We ran PBEsol on ordered Ga0.625Al0.375N (Cm) and found that its me* is 0.22 m_0.
We ran PBEsol+U on Ba2TiZrO6 (P4/mmm) and found that its me* is 0.63 m_0.
When zirconium orthogermanate (I-4m2) is calculated with revTPSS, the me* is 0.58 m_0.
When anatase-type tin(IV) oxide (P = 9 GPa) is calculated with PBE, the me* is 0.25 m_0. Experimentally, SnO2 (P42/mnm) at ambient pressure has an electron mass of 0.3 m_e (density-of-states).
When PbCdSSe (R3m) is calculated with PBE, the me* is 0.22 m_0.
When ordered Sn0.5Ge0.5O (Cmc21) is calculated with SCAN, the me* is 0.44 m_0.
We ran PBE on Y2Al3BN6 (Cm) (P = 4.5 GPa) and found that its me* is 1.32 m_0.
When chalcopyrite BeSiN2 (I-42d) (-0.8% uniaxial strain along [001]) is calculated with PBEsol, the me* is 0.35 m_0.
When PtPdSe2S2 (P21/c) ((001)-plane biaxial strain: +1.6%) is calculated with PBE (remark: doubtful: it relaxed to a cell whose proportions differ from the given one's by over 8%), the me* is 0.93 m_0.
When Tl4HfSnF12 (P-3m1) is calculated with r²SCAN+rVV10, the me* is 0.66 m_0.
We ran r²SCAN on cadmium(II) sulfide (P3m1) (under biaxial strain of +3% in the (0001) plane, other dimensions fixed) and found that its me* is 0.14 m_0. Measurements on unstrained CdS (phase not stated) find an electron mass of 0.21 m_e (averaged effective mass).
When LaPbAlTiO6 (P42/mmc) ((001)-plane biaxial strain: -1%) is calculated with PBEsol (remark: doubtful), the me* is 1.30 m_0.
We ran PBE on diyttrium trichloride (C2/m) ((001)-plane biaxial strain: +3.6%) and found that its me* is 2.45 m_0.
We ran r²SCAN on PbSb2O6 (R-3m) (at 1.5 GPa) and found that its me* is 2.74 m_0.
We ran PBEsol on Ge2HfSiO6 (I4mm) (P = 6 GPa) and found that its me* is 0.36 m_0.
We ran PBEsol on BST 50/50 (P4mm) (under uniaxial strain of -0.8% in the [110] direction) and found that its me* is 0.57 m_0.
When SnGeSi2O8 (Pm) is calculated with vdW-DF-cx, the me* is 0.34 m_0.
When cubic yttrium(III) oxide (Ia-3) ((001)-plane biaxial strain: -3%) is calculated with PBEsol, the me* is 0.53 m_0.
When BaSnZr2O6 (Pmm2) is calculated with PBE, the me* is 0.79 m_0.
We ran PBE+D3(BJ) on LiInBr2I2 (P2/m) and found that its me* is 0.53 m_0.
We ran PBE on ordered Cd0.25Zn0.75Se (Cm) (P = 12 GPa) and found that its me* is 0.11 m_0.
We ran RPBE on GaPSe4 (I-4) (-3.6% biaxial strain in the (001) plane, other dimensions held) and found that its me* is 0.89 m_0.
When Al2NP (Cm) is calculated with PBEsol, the me* is 0.25 m_0.
We ran PBEsol on ordered Ge0.2Si0.8C (R3m) and found that its me* is 0.37 m_0.